Calculations on 1T-molybdenum disulfide (at 4 GPa) with HSE06+D3(BJ) yield a theoretical electronic band gap of 0.00 eV. With DD-RSH-CAM, we obtain for C3H6NSb (C2/c, no. 15) (at 3 GPa) a theoretical electronic band gap of 5.18 eV. Calculations on Ag3NO3Se (R3c, no. 161) with HLE17 yield a theoretical electronic band gap of 1.09 eV. With TPSS, we obtain for MoRh2Pt (Pmm2) (+2.25% uniaxial strain along [010]) a theoretical electronic band gap of 0.00 eV.